DFT results

When the surface reaction Cp(ads) → CHCHCHCHCH(ads) on Ru(10-11) is calculated with r2SCAN+rVV10//rev-vdW-DF2 (remark: not checked against measurements), the reaction energy for separately adsorbed reactants and products is -0.18 eV.
We ran optB88-vdW//rev-vdW-DF2 on the conversion of one adsorbed Si2H6 to 2 adsorbed SiH3 species on the molybdenum (110) surface precovered by (CH3)3CN at an areal density of 2.9 per nm² (in-plane cell area 1.75 nm²) (remark: not checked against measurements; it may split as it lands; an adsorbed state may be short-lived) and found that its reaction energy for separately adsorbed reactants and products is -3.23 eV.